Within HSE06 on r2SCAN+rVV10 geometries, the 180° polarization domain wall on (10-10) in wurtzite-structure AlN (zigzag inversion domain boundary IDB*) (remark: not checked against measurements; small changes of the gap are unreliable) is found to have a theoretical bandgap (of a single domain, on the supercell's k-mesh) of 5.63 eV, a theoretical bandgap (with the walls, on the supercell's k-mesh) of 5.51 eV, a VBM shift relative to a single domain of 0.09 eV and a change in conduction band minimum from the single-domain value of -0.03 eV.

Lu-doped zinc-blende AlN (4.17% of cations replaced) (no applied stress, one SQS realization with cell contents Al46Lu2N48) was studied in HSE06 on r2SCAN+rVV10 geometries (remark: this method missed its lab check), where its theoretical bandgap (counting any defect levels) equals 4.47 eV.

Ti-alloyed polar Pca2₁ ZrO2 with Ti on 6.25% of cation sites ((111) film, -2% biaxial strain, one Zr30Ti2O64 SQS) was studied in r2SCAN+rVV10 (remark: not checked against measurements), where its theoretical bandgap (counting any defect levels) equals 3.48 eV.

tetragonal (P42/nmc) HfO2 with Al on 6.25% of the cation sites and F on 3.12% of the anion sites (stress-free, one quasi-random Hf30Al2O62F2 cell) was studied in DFT (r2SCAN) (remark: not checked against measurements), where its theoretical bandgap (counting any defect levels) equals 5.03 eV.

Within hybrid DFT (HSE06), wurtzite Al0.83Sc0.17N with 4.17% La on the cation sublattice (no applied stress, one SQS realization with cell contents Al38Sc8La2N48) (remark: this method missed its lab check) is found to have a theoretical bandgap (counting any defect levels) of 4.43 eV.

Within HSE06 on r2SCAN+rVV10 geometries, polar orthorhombic (Pca21) HfO2 with Ga on 18.8% of the cation sites and compensating vacancies on 4.69% of the O sites (stress-free, one quasi-random Hf26Ga6O61 cell) (remark: not checked against measurements) is found to have a theoretical bandgap (counting any defect levels) of 5.36 eV.

Gd–Sc co-doped polar o-phase Hf0.5Zr0.5O2 (Pca2_1) with Gd on 6.25% and Sc on 6.25% of cation sites, compensated by vacancies on 3.12% of O sites (fully relaxed, one Hf14Zr14Gd2Sc2O62 SQS, uniform shift-across (SA) switching path through Pbcm, O passing through the cation planes) was studied in HSE06 on r2SCAN+rVV10 geometries (remark: the polar phase is strongly distorted; 4f levels left out), where its theoretical bandgap (at the transition state) equals 5.08 eV.

t-phase HfO2 (space group P42/nmc) (-1% biaxial strain relative to the polar phase's (001) plane, lowest-energy orientation for this phase) was studied in r2SCAN+rVV10 (remark: not checked against measurements), where its theoretical bandgap equals 5.17 eV.

perovskite BaTiO3:Mg (1 Mg_Ba per 8 f.u.) (P4mm structure at its equilibrium lattice parameters) was studied in DD-PBE0 on r2SCAN+rVV10 geometries (remark: not checked against measurements), where its theoretical bandgap equals 3.36 eV.

Within DFT (PBEsol), Ruddlesden-Popper Sr3Hf2O7 ((001) film at -2% biaxial strain, space group C2/c) (remark: not checked against measurements) is found to have a theoretical bandgap of 4.25 eV.

Within DFT (PBEsol), monoclinic (P21/c) ZrO2 with Al on 3.12% of the cation sites and F on 1.56% of the anion sites (stress-free, one quasi-random Zr31AlO63F cell) (remark: not checked against measurements) is found to have a theoretical bandgap (counting any defect levels) of 3.61 eV.

Within hybrid DFT (HSE06), Hf0.75Zr0.25O2 in the tetragonal P42/nmc structure with Sc replacing 6.25% of the cations, charge-balanced by vacancies on 1.56% of the O sites (no applied stress, one SQS realization with cell contents Hf23Zr7Sc2O63) (remark: not checked against measurements) is found to have a theoretical bandgap (counting any defect levels) of 5.82 eV.

layered hexagonal (held flat) AlN with Ca on 12.5% of the cation sites and Ge on 12.5% of the cation sites (stress-free, one quasi-random Al36Ca6Ge6N48 cell) was studied in DFT-LDA (remark: the same calculation in HSE06 missed its lab check), where its theoretical bandgap (counting any defect levels) equals 1.55 eV.

Within HSE06 on r2SCAN+rVV10 geometries, rutile TiO2 codoped with 1 Sb_Ti and 1 N_O per 8 f.u. (lowest-energy configuration found, zero stress, space group Imm2) (remark: not checked against measurements) is found to have a theoretical bandgap of 3.10 eV.

Within DFT (PBEsol), rutile TiO2 codoped with 1 La_Ti and 1 Sb_Ti per 8 f.u. (space group C2, fully optimized lattice, most stable atomic arrangement found) (remark: not checked against measurements; the rutile cell is partly reconstructed; functionals give different forms of the rutile cell) is found to have a theoretical bandgap of 2.29 eV.

Al–Gd co-doped polar o-phase HfO2 (Pca2_1) with Al on 3.12% and Gd on 3.12% of cation sites, compensated by vacancies on 1.56% of O sites (zero stress, single Hf30AlGdO63 SQS cell, homogeneous polarization switching with polar and spacer layers interchanged) was studied in HSE06 on r2SCAN+rVV10 geometries (remark: another path to the same state is lower; 4f levels left out), where its theoretical bandgap (at the transition state) equals 5.48 eV.

polar Pca2₁ Hf0.5Zr0.5O2 containing Mg on 3.12% of cation sites together with compensating O-site vacancies on 1.56% of O sites (Zr16Hf15MgO63 SQS (one configuration), (111) film strained biaxially by +2%, collective polarization reversal, o-t-o path) was studied in HSE06 on r2SCAN+rVV10 geometries, where its theoretical bandgap (at the transition state) equals 5.60 eV.

polar Pca2₁ ZrO2 containing Ca on 3.12% of cation sites together with compensating O-site vacancies on 1.56% of O sites (no applied stress, one SQS realization with cell contents Zr31CaO63) was studied in DFT-LDA (remark: not checked against measurements), where its theoretical bandgap (counting any defect levels) equals 3.46 eV.

the 8-formula-unit anatase TiO2 cell containing 2 Ta_Ti and 2 N_O (space group P2221, fully optimized lattice, most stable atomic arrangement found) was studied in DFT-LDA (remark: not checked against measurements), where its theoretical bandgap equals 1.15 eV.

wurtzite GaN with 33.3% Yb on the cation sublattice (no applied stress, one SQS realization with cell contents Ga32Yb16N48) was studied in HSE06 on r2SCAN+rVV10 geometries (remark: this method missed its lab check; 4f levels left out), where its theoretical bandgap (counting any defect levels) equals 3.16 eV.

m-Hf0.5Zr0.5O2 (space group P21/c) with substitutional Al at 12.5% of cation sites and F at 6.25% of anion sites (no applied stress, one SQS realization with cell contents Hf14Zr14Al4O60F4) was studied in hybrid DFT (HSE06) (remark: not checked against measurements), where its theoretical bandgap (counting any defect levels) equals 5.65 eV.

Within r2SCAN+rVV10, the 180° polarization domain wall on (10-10) in wurtzite-structure MgS (zigzag polarity-inversion boundary (IDB*), -3% strain along both axes perpendicular to the polar axis) (remark: not checked against measurements; small changes of the gap are unreliable) is found to have a theoretical bandgap (of a single domain, on the supercell's k-mesh) of 4.21 eV, a theoretical bandgap (with the walls, on the supercell's k-mesh) of 4.26 eV, a VBM shift relative to a single domain of -0.01 eV and a change in conduction band minimum from the single-domain value of 0.03 eV.

an anatase cell of 16 TiO2 units with 1 Ga and 1 P occupying Ti positions (space group P1, fully optimized lattice, most stable atomic arrangement found) was studied in DD-PBE0 on r2SCAN+rVV10 geometries (remark: not checked against measurements), where its theoretical bandgap equals 3.60 eV.

Ba-doped antipolar orthorhombic Pbca Hf0.5Zr0.5O2 with 3.12% Ba on the cation sites and 1.56% charge-compensating O vacancies on the O sites (no applied stress, one SQS realization with cell contents Zr16Hf15BaO63) was studied in DFT (r2SCAN) (remark: not checked against measurements), where its theoretical bandgap (counting any defect levels) equals 4.43 eV.